First-principles data

At the r²SCAN+rVV10 level, Cs3LaAc2Te6 (C2/m) shows an average electron effective mass of 0.52 m₀.

At the r2SCAN level, Pd8InSb2 (C2/m) shows a principal component of the electric field gradient at the indium site of -7.17 ×10²¹ V/m², an asymmetry parameter of the electric field gradient at In of 0.32, a magnitude of e²qQ/h at the In site of 134 MHz, a highest zero-field quadrupole resonance frequency of the In nuclei of 22.1 MHz, a principal component of the electric field gradient at the antimony site of -8.45 ×10²¹ V/m² and an asymmetry parameter of the electric field gradient at Sb of 0.42.

At the r2SCAN level, Co2MoSi (P4/mmm) shows a mean imaginary part of the interband dielectric function from 800 to 2500 nm of 22.

At the r²SCAN+U level, Ba2ScWO6 (R-3m) shows a shear modulus G of 55.3 GPa, a Young's modulus of 149 GPa, a Poisson's ratio ν of 0.35, a mass density of 7.22 g/cm3, a bulk modulus (K) of 163 GPa and a universal elastic anisotropy index of 2.8.